Crystal, System, Theory, Remark, Result
amorphous In-Ga-Zn oxide (In:Ga:Zn = 2:3:1), "O atom (bonded to 1 In and 2 Ga at 1.83 to 2.40 Å), defect-free, quenched sample 4", r²SCAN, such values missed their lab check; a learned potential made the glass, quadrupole coupling C_Q of ¹⁷O 4.18 MHz; field-gradient asymmetry η 0.50
amorphous Ga-Zn oxide (Ga:Zn = 2:1), "O atom (bonded to 2 Ga and 1 Zn at 1.88 to 1.93 Å), defect-free, quenched sample 7", HSE06 on r²SCAN geometries, such values missed their lab check; a learned potential made the glass, quadrupole coupling C_Q of ¹⁷O 5.90 MHz
amorphous InGaZnO4, "O atom (bonded to 3 In and 1 Zn; 3.20 Å from the defect) at an O vacancy with one H 4.2 Å away (charge -1; as H on metal; the missing O was bonded to 2 In, 1 Ga and 1 Zn; the metals nearest to the vacant site are In at 1.6 Å, In at 2.0 Å, Zn at 2.2 Å, Ga at 3.3 Å and Ga at 3.4 Å)", LAK on r²SCAN geometries, "such values missed their lab check; a learned potential made the glass; metals trap two of the electrons, and in HSE06 such forms are almost never as stable as charge +1", quadrupole coupling C_Q of ¹⁷O 1.28 MHz
"gallium zinc oxide (amorphous, 5 Ga per 1 Zn)", "O atom (neighbours Ga at 1.81 Å (which has 4 O), Zn at 1.95 Å (5 O), Zn at 2.06 Å (4 O); 2.44 Å from the defect) at an O vacancy with one H 2.9 Å away (charge -1; as H on metal; the missing O was bonded to 3 Ga; the metals nearest to the vacant site are Ga at 1.6 Å, Ga at 1.6 Å, Ga at 2.1 Å, Ga at 3.4 Å and Ga at 3.4 Å)", LAK on r²SCAN geometries, such values missed their lab check; a learned potential made the glass; metals trap two of the electrons, quadrupole coupling C_Q of ¹⁷O 4.32 MHz; field-gradient asymmetry η 0.66
amorphous In-Ga-Zn oxide (In:Ga:Zn = 1:2:1), "O atom (bonded to 1 In, 1 Ga and 1 Zn; 3.55 Å from the defect) at an O vacancy holding two H (charge +2; as one H on metal and a hydroxyl; the missing O was bonded to 2 Ga and 1 Zn; nearest metals Ga at 1.6 Å, Zn at 2.7 Å, Ga at 2.8 Å, Ga at 2.8 Å and Ga at 3.1 Å)", LAK on r²SCAN geometries, such values missed their lab check; a learned potential made the glass, quadrupole coupling C_Q of ¹⁷O -3.32 MHz
"gallium zinc oxide (amorphous, 1 Ga per 1 Zn)", "O atom (bonded to 1 Ga and 3 Zn; 3.36 Å from the defect) at an O vacancy (charge +2; the missing O was bonded to 1 Ga and 2 Zn; nearest metals Zn at 1.9 Å, Ga at 2.4 Å, Zn at 2.4 Å, Ga at 2.7 Å and Zn at 2.8 Å)", LAK on r²SCAN geometries, such values missed their lab check; a learned potential made the glass, quadrupole coupling C_Q of ¹⁷O -1.24 MHz
"indium gallium oxide (amorphous, 1 In per 2 Ga)", "O atom (bonded to 3 In and 1 Ga at 1.98 to 2.24 Å), melt-quench model no. 6, without defects", r²SCAN, such values missed their lab check; a learned potential made the glass, quadrupole coupling C_Q of ¹⁷O 3.52 MHz; field-gradient asymmetry η 0.44
"indium gallium oxide (amorphous, 2 In per 1 Ga)", "O atom (bonded to 2 In and 2 Ga; 3.95 Å from the defect) at an O vacancy (charge 0; the missing O was bonded to 3 In; nearest metals In at 1.7 Å, In at 2.0 Å, In at 2.2 Å, In at 3.2 Å and In at 3.3 Å)", LAK on r²SCAN geometries, "such values missed their lab check; a learned potential made the glass; the sign means little, as η is near 1", quadrupole coupling C_Q of ¹⁷O 2.45 MHz
amorphous In-Ga oxide (In:Ga = 1:5), "O atom (bonded to 1 In and 2 Ga; 2.97 Å from the defect) at interstitial H (charge -1; as a hydroxyl; nearest metals Ga at 2.4 Å, Ga at 2.5 Å, Ga at 2.5 Å, Ga at 2.7 Å and Ga at 2.8 Å)", r²SCAN, "such values missed their lab check; a learned potential made the glass; metals trap two of the electrons, and in HSE06 such forms are almost never as stable as charge +1", quadrupole coupling C_Q of ¹⁷O 5.20 MHz; field-gradient asymmetry η 0.17
"indium zinc oxide (amorphous, 1 In per 2 Zn)", "O atom (bonded to 2 In and 1 Zn at 1.97 to 2.07 Å), melt-quench model no. 3, without defects", HSE06 on r²SCAN geometries, such values missed their lab check; a learned potential made the glass, quadrupole coupling C_Q of ¹⁷O 2.05 MHz
a-InGaZnO (In:Ga:Zn = 1:4:1), "O atom (bonded to 2 Ga and 1 Zn; 3.20 Å from the defect) at an O vacancy holding one H (charge -1; as H on metal; the missing O was bonded to 1 In, 1 Ga and 1 Zn; nearest metals Ga at 1.7 Å, In at 2.0 Å, Zn at 2.2 Å, Ga at 3.2 Å and Ga at 3.7 Å)", LAK on r²SCAN geometries, "such values missed their lab check; a learned potential made the glass; metals trap two of the electrons, and in HSE06 such forms are almost never as stable as charge +1", quadrupole coupling C_Q of ¹⁷O 5.57 MHz
amorphous Ga-Zn oxide (Ga:Zn = 1:2), "O atom (bonded to 2 Ga and 1 Zn; to 2 Ga and 2 Zn without the defect; 3.00 Å from the defect) at an O vacancy with one H 3.9 Å away (charge -1; as H on metal; the missing O was bonded to 1 Ga and 3 Zn; the metals nearest to the vacant site are Zn at 1.5 Å, Zn at 1.6 Å, Zn at 1.8 Å, Zn at 2.0 Å and Zn at 3.3 Å)", HSE06 on r²SCAN geometries, "such values missed their lab check; a learned potential made the glass; metals trap two of the electrons, and in HSE06 such forms are almost never as stable as charge +1", quadrupole coupling C_Q of ¹⁷O 4.90 MHz
a-InGaZnO (In:Ga:Zn = 2:1:3), "O atom (bonded to 2 In, 1 Ga and 1 Zn; 2.84 Å from the defect) at an O vacancy holding one H (charge -1; as H on metal; the missing O was bonded to 3 In; nearest metals In at 2.1 Å, In at 2.6 Å, In at 2.6 Å, Ga at 2.6 Å and Ga at 3.1 Å)", HSE06 on r²SCAN geometries, "such values missed their lab check; a learned potential made the glass; the structure isn't a minimum in HSE06; it may ionize in a larger cell; metals trap two of the electrons, and in HSE06 such forms are almost never as stable as charge +1; the sign means little, as η is near 1", quadrupole coupling C_Q of ¹⁷O 1.31 MHz
"gallium zinc oxide (amorphous, 1 Ga per 5 Zn)", "O atom (bonded to 1 Ga and 2 Zn at 1.83 to 1.94 Å), melt-quench model no. 5, without defects", r²SCAN, such values missed their lab check; a learned potential made the glass, quadrupole coupling C_Q of ¹⁷O 3.37 MHz; field-gradient asymmetry η 0.67
a-InGaZnO (In:Ga:Zn = 1:3:2), "O atom (neighbours Ga at 1.78 Å (which has 4 O), Zn at 1.91 Å (5 O), Zn at 1.93 Å (3 O); 2.75 Å from the defect) at an O vacancy holding one H (charge -1; as H on metal; the missing O was bonded to 2 Ga and 1 Zn; nearest metals Ga at 1.5 Å, Ga at 1.7 Å, Zn at 2.3 Å, Ga at 3.2 Å and Ga at 3.3 Å)", r²SCAN, "such values missed their lab check; a learned potential made the glass; metals trap two of the electrons, and in HSE06 such forms are almost never as stable as charge +1", quadrupole coupling C_Q of ¹⁷O 4.25 MHz; field-gradient asymmetry η 0.36
amorphous In2O3, "O atom (bonded to 4 In at 2.11 to 2.24 Å), melt-quench model no. 5, without defects", r²SCAN, such values missed their lab check; a learned potential made the glass, quadrupole coupling C_Q of ¹⁷O -2.10 MHz; field-gradient asymmetry η 0.37
amorphous In-Ga-Zn oxide (In:Ga:Zn = 3:1:2), "O atom (bonded to 2 In and 2 Zn; 2.98 Å from the defect) at an O vacancy holding one H (charge -1; as H on metal; the missing O was bonded to 1 In and 3 Zn; nearest metals Zn at 1.7 Å, Zn at 1.9 Å, In at 2.0 Å, Zn at 2.1 Å and Zn at 3.3 Å)", r²SCAN, "such values missed their lab check; a learned potential made the glass; it may ionize in a larger cell; metals trap two of the electrons, and in HSE06 such forms are almost never as stable as charge +1", quadrupole coupling C_Q of ¹⁷O 3.11 MHz; field-gradient asymmetry η 0.76
a-InGaZnO (In:Ga:Zn = 4:1:1), "O atom (bonded to 3 In and 1 Ga; to 4 In and 1 Ga without the defect; 2.62 Å from the defect) at interstitial H (charge +1; as a hydroxyl; nearest metals Ga at 2.7 Å, In at 2.7 Å, In at 2.8 Å, In at 2.9 Å and In at 3.0 Å)", LAK on r²SCAN geometries, such values missed their lab check; a learned potential made the glass; includes a lasting rearrangement of the glass, quadrupole coupling C_Q of ¹⁷O 2.34 MHz
a-InGaZnO (In:Ga:Zn = 3:2:1), "O atom (bonded to 1 In, 1 Ga and 1 Zn; 3.41 Å from the defect) at interstitial H (charge -1; as a hydroxyl; nearest metals Ga at 2.3 Å, Zn at 2.6 Å, In at 2.7 Å, Ga at 2.7 Å and Ga at 3.0 Å)", r²SCAN, "such values missed their lab check; a learned potential made the glass; it may ionize in a larger cell; metals trap two of the electrons, and in HSE06 such forms are almost never as stable as charge +1", quadrupole coupling C_Q of ¹⁷O 4.09 MHz; field-gradient asymmetry η 0.73
amorphous In-Ga oxide (In:Ga = 1:1), "O atom (bonded to 2 In and 2 Ga at 1.88 to 2.36 Å), defect-free, quenched sample 6", HSE06 on r²SCAN geometries, such values missed their lab check; a learned potential made the glass, quadrupole coupling C_Q of ¹⁷O 3.06 MHz
"indium gallium oxide (amorphous, 3 In per 1 Ga)", "O atom (neighbours In at 2.10 Å (which has 5 O), In at 2.14 Å (5 O), In at 2.18 Å (5 O); 2.86 Å from the defect) at an O vacancy (charge +2; the missing O was bonded to 4 In; nearest metals In at 2.2 Å, In at 2.4 Å, In at 2.7 Å, In at 2.7 Å and In at 3.3 Å)", LAK on r²SCAN geometries, such values missed their lab check; a learned potential made the glass; includes a lasting rearrangement of the glass, quadrupole coupling C_Q of ¹⁷O 4.81 MHz; field-gradient asymmetry η 0.43
"indium zinc oxide (amorphous, 1 In per 1 Zn)", "O atom (bonded to 2 In and 2 Zn at 2.02 to 2.17 Å), melt-quench model no. 5, without defects", HSE06 on r²SCAN geometries, such values missed their lab check; a learned potential made the glass, quadrupole coupling C_Q of ¹⁷O 2.21 MHz
amorphous In-Zn oxide (In:Zn = 5:1), "O atom (bonded to 4 In and 1 Zn; 3.06 Å from the defect) at interstitial H (charge +1; as a hydroxyl; nearest metals Zn at 2.4 Å, In at 2.6 Å, Zn at 2.7 Å, In at 2.7 Å and In at 2.8 Å)", HSE06 on r²SCAN geometries, such values missed their lab check; a learned potential made the glass, quadrupole coupling C_Q of ¹⁷O -2.06 MHz
amorphous In-Ga-Zn oxide (In:Ga:Zn = 1:1:2), "O atom (bonded to 1 In and 2 Ga; 3.73 Å from the defect) at interstitial H (charge +1; as a hydroxyl; nearest metals Ga at 2.5 Å, In at 2.7 Å, Zn at 2.7 Å, Zn at 2.7 Å and Zn at 2.9 Å)", LAK on r²SCAN geometries, such values missed their lab check; a learned potential made the glass, quadrupole coupling C_Q of ¹⁷O 4.56 MHz
a-InGaZnO (In:Ga:Zn = 2:1:2), "O atom (bonded to 2 In and 1 Zn; 3.49 Å from the defect) at an O vacancy holding one H (charge -1; as H on metal; the missing O was bonded to 2 In and 1 Ga; nearest metals Ga at 1.6 Å, In at 1.6 Å, In at 2.8 Å, Ga at 3.2 Å and Zn at 3.5 Å)", r²SCAN, "such values missed their lab check; a learned potential made the glass; it may ionize in a larger cell; metals trap two of the electrons, and in HSE06 such forms are almost never as stable as charge +1", quadrupole coupling C_Q of ¹⁷O -2.16 MHz; field-gradient asymmetry η 0.39
amorphous In-Ga-Zn oxide (In:Ga:Zn = 2:1:1), "O atom (bonded to 3 In; 3.48 Å from the defect) at an O vacancy holding one H (charge -1; as H on metal; the missing O was bonded to 1 In, 1 Ga and 1 Zn; nearest metals Ga at 1.5 Å, In at 1.9 Å, Zn at 2.4 Å, Ga at 3.4 Å and Ga at 3.6 Å)", r²SCAN, "such values missed their lab check; a learned potential made the glass; it may ionize in a larger cell; metals trap two of the electrons, and in HSE06 such forms are almost never as stable as charge +1", quadrupole coupling C_Q of ¹⁷O 3.65 MHz; field-gradient asymmetry η 0.36
"indium zinc oxide (amorphous, 1 In per 3 Zn)", "O atom (bonded to 1 In and 3 Zn at 2.00 to 2.06 Å), melt-quench model no. 7, without defects", HSE06 on r²SCAN geometries, such values missed their lab check; a learned potential made the glass, quadrupole coupling C_Q of ¹⁷O 2.75 MHz
a-InGaZnO (In:Ga:Zn = 1:3:6), "O atom (of a hydroxyl; neighbours Zn at 1.95 Å (which has 4 O), Zn at 2.02 Å (4 O), Zn at 2.30 Å (5 O); H at 0.974 Å; 0.97 Å from the defect) at interstitial H (charge -1; as a hydroxyl; nearest metals Zn at 2.6 Å, Zn at 2.6 Å, Zn at 2.6 Å, Ga at 2.7 Å and Zn at 2.7 Å)", r²SCAN, "such values missed their lab check; a learned potential made the glass; metals trap two of the electrons, and in HSE06 such forms are almost never as stable as charge +1; includes a lasting rearrangement of the glass", quadrupole coupling C_Q of ¹⁷O -5.08 MHz; field-gradient asymmetry η 0.65
a-InGaZnO (In:Ga:Zn = 10:1:1), "O atom (bonded to 3 In; 3.15 Å from the defect) at an O vacancy (charge +2; the missing O was bonded to 4 In; nearest metals In at 2.2 Å, In at 2.4 Å, In at 2.7 Å, In at 2.8 Å and In at 3.5 Å)", HSE06 on r²SCAN geometries, such values missed their lab check; a learned potential made the glass, quadrupole coupling C_Q of ¹⁷O 5.22 MHz
amorphous In-Ga-Zn oxide (In:Ga:Zn = 5:1:6), "O atom (bonded to 3 In; to 4 In without the defect; 3.79 Å from the defect) at interstitial H (charge +1; as a hydroxyl; nearest metals In at 2.6 Å, In at 2.6 Å, Zn at 2.7 Å, Zn at 2.7 Å and In at 3.0 Å)", HSE06 on r²SCAN geometries, such values missed their lab check; a learned potential made the glass, quadrupole coupling C_Q of ¹⁷O 4.53 MHz
amorphous Ga2O3, "O atom (bonded to 3 Ga; 2.69 Å from the defect) at an O vacancy holding two H (charge 0; as two H on metals; the missing O was bonded to 3 Ga; nearest metals Ga at 1.6 Å, Ga at 2.0 Å, Ga at 2.1 Å, Ga at 3.0 Å and Ga at 3.6 Å)", LAK on r²SCAN geometries, such values missed their lab check; a learned potential made the glass, quadrupole coupling C_Q of ¹⁷O 4.39 MHz
a-InGaZnO (In:Ga:Zn = 5:1:3), "O atom (bonded to 1 In and 3 Zn at 1.92 to 2.32 Å), melt-quench model no. 5, without defects", r²SCAN, such values missed their lab check; a learned potential made the glass, quadrupole coupling C_Q of ¹⁷O -0.55 MHz; field-gradient asymmetry η 0.80